Computed values

Formula	Space group	Functional	Bulk modulus [GPa]
CsPt2Hg2	I4/mmm	r2SCAN+rVV10	73